DFT results

When Ca₃Pd₄Sb₂ (calcium palladium antimonide) [C2/m] is calculated with r2SCAN meta-GGA, the plasma energy is 3.02 eV, the √⟨v_F²⟩ is 6.12 ×10⁵ m/s, the ρλ is 35.6 ×10⁻¹⁶ Ω m², the min. plasma freq. is 0.64 eV, the ħω_p (max) is 4.60 eV and the ρλ along the most favorable axis is 16.5 ×10⁻¹⁶ Ω m². When Y2RhIn3 [Pmm2] is calculated with r2SCAN meta-GGA, the plasma energy is 3.91 eV, the √⟨v_F²⟩ is 5.25 ×10⁵ m/s, the ρλ is 18.5 ×10⁻¹⁶ Ω m², the min. plasma freq. is 2.30 eV, the ħω_p (max) is 5.53 eV and the ρλ along the most favorable axis is 10.5 ×10⁻¹⁶ Ω m².